Simulation summary

When the gas-phase electron-impact dissociative ionization e + Co(SiH3)(CO) → Co(SiH3)⁺ + CO + 2e is calculated with B2GP-PLYP-D3(BJ)//ωB97X-D3(BJ) (remark: not checked against measurements), the reaction threshold energy from thermochemistry at 0 K is 9.28 eV. We ran CCSD(T)//ωB97X-D3(BJ) on the reaction ZrF(OH)3(g) + e⁻ → Zr(OH)3⁺(g) + F(g) + 2e⁻ (remark: not checked against measurements) and found that its reaction threshold energy from thermochemistry at 0 K is 13.10 eV. When the gas-phase dissociative ionization e⁻ + IrMe(CO)2 → IrMe(CO)⁺ + CO + 2 e⁻ is calculated with r2SCAN-D4//ωB97X-D3(BJ) (remark: not checked against measurements), the reaction threshold energy from thermochemistry at 0 K is 10.32 eV. We ran ωB97M-V//ωB97X-D3(BJ) on the gas-phase dissociative electron attachment e⁻ + InMe(NMe2) → In(NMe2) + CH3⁻ (remark: not checked against measurements) and found that its reaction threshold energy from thermochemistry at 0 K is 0.77 eV. We ran ωB97M-V//ωB97X-D3(BJ) on the gas-phase ion-pair formation e⁻ + PClBr2 → PBr2⁺ + Cl⁻ + e⁻ (remark: not checked against measurements) and found that its reaction threshold energy from thermochemistry at 0 K is 8.04 eV. We ran r2SCAN-D4//ωB97X-D3(BJ) on the gas-phase dissociative ionization e⁻ + GeMe3(OPh) → GeMe2(OPh) + CH3⁺ + 2 e⁻ (remark: not checked against measurements) and found that its reaction threshold energy from thermochemistry at 0 K is 13.26 eV. We ran B2GP-PLYP-D3(BJ)//ωB97X-D3(BJ) on I⁻ formation from gaseous NOI by electron-induced ion-pair dissociation, leaving NO⁺ (remark: not checked against measurements) and found that its reaction threshold energy from thermochemistry at 0 K is 6.98 eV. We ran CCSD(T)//ωB97X-D3(BJ) on gas-phase negative ion formation via e⁻ + SiHFBr → SiFBr + H⁻ (remark: not checked against measurements) and found that its reaction threshold energy from thermochemistry at 0 K is 1.16 eV. We ran ωB97M-V//ωB97X-D3(BJ) on the gas-phase ion-pair formation e⁻ + RhCp(CO)(CNMe) → RhCp(CNMe)⁻ + CO⁺ + e⁻ (CNMe: methyl isocyanide) (remark: not checked against measurements) and found that its reaction threshold energy from thermochemistry at 0 K is 15.36 eV. We ran CCSD(T)//ωB97X-D3(BJ) on gas-phase negative ion formation via e⁻ + CHF2CF2CH2F → CHF2CFCH2F + F⁻ (parent molecule: 1,1,2,2,3-pentafluoropropane) (remark: not checked against measurements) and found that its reaction threshold energy from thermochemistry at 0 K is 1.72 eV. When gas-phase negative ion formation via e⁻ + Mo(SiH3)F5 → Mo(SiH3)F4 + F⁻ is calculated with PBE0-D3(BJ)//ωB97X-D3(BJ) (remark: not checked against measurements), the reaction threshold energy from thermochemistry at 0 K is 0.21 eV. When the gas-phase dissociative electron attachment e⁻ + TaO(OMe)3 → TaO(OMe)2 + OCH3⁻ is calculated with PBE0-D3(BJ)//ωB97X-D3(BJ) (remark: not checked against measurements), the reaction threshold energy from thermochemistry at 0 K is 3.42 eV. When the gas-phase dissociative ionization e⁻ + SnH(vinyl) → Sn(vinyl)⁺ + H + 2 e⁻ is calculated with ωB97M-V//ωB97X-D3(BJ) (remark: not checked against measurements), the reaction threshold energy from thermochemistry at 0 K is 9.31 eV. When dissociative electron attachment to gas-phase CF3CH2CF3 yielding CF3CH2CF2⁻ + F (parent molecule: 1,1,1,3,3,3-hexafluoropropane) is calculated with CCSD(T)//ωB97X-D3(BJ) (remark: not checked against measurements), the reaction threshold energy from thermochemistry at 0 K is 4.00 eV. We ran r2SCAN-D4//ωB97X-D3(BJ) on the gas-phase ion-pair formation e⁻ + SiF3(hfac) → SiF2(hfac)⁺ + F⁻ + e⁻ (hfac: hexafluoroacetylacetonato) (remark: not checked against measurements) and found that its reaction threshold energy from thermochemistry at 0 K is 9.08 eV. We ran B2GP-PLYP-D3(BJ)//ωB97X-D3(BJ) on the gas-phase reaction e + CrO2(NH2)2 → CrO(NH2)2 + O⁺ + 2e (remark: not checked against measurements; the double hybrid and the other functionals disagree; a structure keeps a stray imaginary mode; spin-contaminated) and found that its reaction threshold energy from thermochemistry at 0 K is 19.95 eV. When the gas-phase dissociative ionization e⁻ + Ta(OEt)3 → Ta(OEt)2 + OEt⁺ (rearranged) + 2 e⁻ is calculated with B2GP-PLYP-D3(BJ)//ωB97X-D3(BJ) (remark: not checked against measurements; a ground state's spin is unsure), the reaction threshold energy from thermochemistry at 0 K is 11.20 eV. We ran r2SCAN-D4//ωB97X-D3(BJ) on the gas-phase dissociative ionization e⁻ + CuCp(py) → Cu(py)⁺ + Cp + 2 e⁻ (py: pyridine) (remark: not checked against measurements) and found that its reaction threshold energy from thermochemistry at 0 K is 9.02 eV. When the gas-phase dissociative ionization e⁻ + PMe2(OtBu) → PMe2⁺ + OtBu + 2 e⁻ is calculated with B2GP-PLYP-D3(BJ)//ωB97X-D3(BJ) (remark: not checked against measurements), the reaction threshold energy from thermochemistry at 0 K is 11.58 eV. We ran B2GP-PLYP-D3(BJ)//ωB97X-D3(BJ) on the gas-phase dissociative ionization e⁻ + ZrEtCl3 → ZrEtCl2 + Cl⁺ + 2 e⁻ (remark: not checked against measurements) and found that its reaction threshold energy from thermochemistry at 0 K is 18.04 eV. We ran r2SCAN-D4//ωB97X-D3(BJ) on the gas-phase ion-pair formation e⁻ + CuH(dmap) → Cu(dmap)⁺ + H⁻ + e⁻ (dmap: 1-dimethylamino-2-propoxo) (remark: not checked against measurements) and found that its reaction threshold energy from thermochemistry at 0 K is 8.65 eV. When the gas-phase ion-pair formation e⁻ + Si(vinyl) → Si⁻ + C2H3⁺ + e⁻ is calculated with PBE0-D3(BJ)//ωB97X-D3(BJ) (remark: not checked against measurements), the reaction threshold energy from thermochemistry at 0 K is 10.72 eV. We ran PBE0-D3(BJ)//ωB97X-D3(BJ) on the gas-phase dissociative ionization e⁻ + CH2FCF2 → CH2=CF2 + F⁺ + 2 e⁻ (parent molecule: 1,1,2-trifluoroethyl radical) (remark: not checked against measurements) and found that its reaction threshold energy from thermochemistry at 0 K is 19.50 eV. When the gas-phase dissociative electron attachment e⁻ + Si(CH2tBu)F3 → SiF3⁻ + CH2tBu is calculated with B2GP-PLYP-D3(BJ)//ωB97X-D3(BJ) (remark: not checked against measurements), the reaction threshold energy from thermochemistry at 0 K is 1.84 eV. When the gas-phase reaction e + SnCl2Br → SnCl2 + Br⁺ + 2e is calculated with r2SCAN-D4//ωB97X-D3(BJ) (remark: not checked against measurements), the reaction threshold energy from thermochemistry at 0 K is 13.36 eV. We ran PBE0-D3(BJ)//ωB97X-D3(BJ) on F⁻ formation from gaseous NbF5(CO) by electron-induced ion-pair dissociation, leaving NbF4(CO)⁺ (remark: not checked against measurements) and found that its reaction threshold energy from thermochemistry at 0 K is 9.71 eV. When dissociative electron attachment to gas-phase CFClBr yielding CFBr⁻ + Cl is calculated with PBE0-D3(BJ)//ωB97X-D3(BJ) (remark: not checked against measurements), the reaction threshold energy from thermochemistry at 0 K is 1.44 eV. When dissociative electron attachment to gas-phase RhOCl yielding RhCl⁻ + O is calculated with r2SCAN-D4//ωB97X-D3(BJ) (remark: not checked against measurements), the reaction threshold energy from thermochemistry at 0 K is 2.67 eV. We ran r2SCAN-D4//ωB97X-D3(BJ) on the gas-phase dissociative ionization e⁻ + Co(EtCp) → Co + EtCp⁺ + 2 e⁻ (remark: not checked against measurements; a ground state's spin is unsure) and found that its reaction threshold energy from thermochemistry at 0 K is 10.50 eV. When gas-phase negative ion formation via e⁻ + AlBrI → AlBr + I⁻ is calculated with ωB97M-V//ωB97X-D3(BJ) (remark: not checked against measurements), the reaction threshold energy from thermochemistry at 0 K is -1.56 eV. We ran ωB97M-V//ωB97X-D3(BJ) on the reaction ScCl2Br(g) + e⁻ → ScClBr⁺(g) + Cl(g) + 2e⁻ (remark: not checked against measurements) and found that its reaction threshold energy from thermochemistry at 0 K is 12.23 eV. When Br⁻ formation from gaseous WBr5 by electron-induced ion-pair dissociation, leaving WBr4⁺ is calculated with PBE0-D3(BJ)//ωB97X-D3(BJ) (remark: not checked against measurements), the reaction threshold energy from thermochemistry at 0 K is 6.61 eV.